crystal	symmetry	system	theory	volume [Å³ per atom]
BaGe3Te4	Pm	-	r²SCAN	33
Ag2BiGaSe4	P1	Cm order	PET-MAD-S 1.6 (machine-learned potential)	23